Simulation summary

At the DFT-PBEsol level, SrAg2GaSn (Imm2) shows a Debye characteristic temperature from elastic data of 215.1 K.